First-principles data

Formula; Space group; System; Method; E_surf [J/m²]
Lu4Ni2PbGe4; C2/m; (60-1) surface, no spin; r2SCAN meta-GGA; 1.09
CrNiRh2(221); P4/mmm; -; r2SCAN meta-GGA; 2.33